DFT results

Q: What does LAK on r²SCAN geometries give for a Zn atom (bonded to 5 O at 1.92 to 2.38 Å) in amorphous InGaZnO4 cooled from the melt at 3 K/ps (defect-free, melt-quenched sample 3) (remark: such values missed their lab check; a learned potential made the glass)?
A: The ⁶⁷Zn NQCC (C_Q) is -22.3 MHz.

Q: What does LAK on r²SCAN geometries give for a Zn atom (bonded to 3 O; to 4 O without the defect; 1.82 Å from the defect) at an O vacancy (charge 0; the missing O was bonded to 4 Zn; nearest metals Zn at 1.7 Å, Zn at 1.8 Å, Zn at 2.0 Å, Zn at 2.1 Å and Zn at 2.8 Å) in amorphous In-Ga-Zn-O (In:Ga:Zn = 1:1:4) (remark: such values missed their lab check; a learned potential made the glass)?
A: The ⁶⁷Zn NQCC (C_Q) is 17.7 MHz.

Q: What does LAK on r²SCAN geometries give for a Zn atom (bonded to 4 O; 3.71 Å from the defect) at an O vacancy (charge +2; the missing O was bonded to 2 Ga and 2 Zn; nearest metals Zn at 2.4 Å, Ga at 2.4 Å, Zn at 2.5 Å, Ga at 3.0 Å and Zn at 3.1 Å) in amorphous In-Ga-Zn oxide (In:Ga:Zn = 1:3:6) (remark: such values missed their lab check; a learned potential made the glass)?
A: The ⁶⁷Zn NQCC (C_Q) is -12.3 MHz.

Task: estimate the r2SCAN meta-GGA result for a Zn atom (bonded to 5 O; 3.99 Å from the defect) at interstitial H (charge -1; as a hydroxyl; nearest metals Zn at 2.6 Å, Zn at 2.6 Å, Ga at 2.6 Å, Ga at 2.6 Å and In at 2.9 Å) in amorphous In-Ga-Zn-O (In:Ga:Zn = 1:1:2) (remark: such values missed their lab check; a learned potential made the glass; metals trap two of the electrons, and in HSE06 such forms are almost never as stable as charge +1; includes a lasting rearrangement of the glass).
Answer: ⁶⁷Zn NQCC (C_Q) 22.9 MHz and η (EFG) 0.19

Q: What does r2SCAN meta-GGA give for a Zn atom (bonded to 4 O at 1.92 to 2.05 Å) (the higher in coupling of 2 such) in amorphous In-Zn oxide (In:Zn = 1:3) (defect-free, quenched sample 2) (remark: such values missed their lab check; a learned potential made the glass)?
A: The ⁶⁷Zn NQCC (C_Q) is 20.7 MHz and the η (EFG) is 0.74.